First-principles data

RhCo3 (311) (Pm-3m, cubic), 5.4 Å thick / HSE06 / workfunction: 4.2 eV
Ti6Ni2N (100) (C2/m, monoclinic), 5.0 Å thick / HSE06 (remark: doubtful: it includes the strain energy of another functional's geometry) / surface energy per unit area: 2.4 J/m²
InSbS (C2/m, monoclinic), isolated sheet, layer count 4 / LDA / valence band maximum below the vacuum level: 5.2 eV
TiV2Mn (100) (Immm, orthorhombic), 4.4 Å thick / PBEsol+SOC (remark: doubtful) / density of states N(E) averaged over approximately EF ± 0.2 eV: 1.135 states/eV per atom / maximum site-projected spin moment: 3.124 Bohr magnetons / largest magnitude of the atomic orbital moment μL: 0.009 Bohr magnetons
TiPd2, (001) slab, t ≈ 9 Å, outermost Pd atoms replaced with Au / PBEsol / mean distance to the closest neighbouring atom: 2.669 Å / thickness t measured between outermost atomic centres: 7.230 Å / separation between a replacement atom and the closest atom in the rest of the thin film: 2.749 Å
YMgZn11 (C2/m, monoclinic), middle dopant pair / r2SCAN+rVV10 / density of states N(E) averaged over approximately EF ± 0.4 eV: 0.219 states/eV per atom / pair interaction energy (negative = attractive): -0.042 eV
ordered In0.75Ga0.25Se (P-6m2, hexagonal), Sb_{Se} (site 1 of 4), 1 of 24 replaced / PET-OMat-S (machine-learned potential) (remark: doubtful: it includes the strain energy of another functional's geometry) / substitution energy: 1.4 eV
PtFeO2 (11-20) (R-3m, rhombohedral), 8.3 Å thick / HSE06 / workfunction: 4.2 eV
ZrMoGe (001) (Pnma, orthorhombic), 12.4 Å thick / PBEsol / workfunction: 4.2 eV
ordered Sn0.25Ge0.25Si0.5O2 (Pm, monoclinic), N_{O} (site 2 of 8), N doping level: 12.5% / PBEsol / calculated HOMO-LUMO energy gap ΔEHL: 0.331 eV
ordered BiSbS1.5Se1.5 (Pmc2_1, orthorhombic), isolated sheet, layer count 2 / HISS (remark: doubtful) / valence band maximum below the vacuum level: 6.0 eV
MoCuAl10 (P-1, triclinic), B_{i}^×, 36-atom simulation cell / r2SCAN / largest host-atom relaxation distance: 0.495 Å